Calculations on Li4MgAl in P3m1, no. 156 with r2SCAN+rVV10 yield a Wulff-averaged surface energy of 0.76 J/m2, a dominant facet family's share of the equilibrium crystal shape (ECS) area of 24 %, a Wulff shape flatness of 1.16, a crystal elongation from the Wulff construction of 1, a sphericity of the Wulff shape of 0.96 and a formation energy E_f of 5 nm NPs of 0.029 eV/atom.
Calculations on a neutral Be vacancy in BeGeN2 in Pna21 (Be-rich) with DFT (r2SCAN) yield a formation enthalpy of 7.3 eV.